Calculations on hydroxylated m-HfO$_{2}$(001) [7.6 bridging OH nm⁻², 7.6 OH nm⁻² → F] (1.05 nm² surface cell) with r2SCAN+rVV10 yield a vacuum potential energy step change from the unmodified surface, relative to the deep-slab potential of 0.87 eV.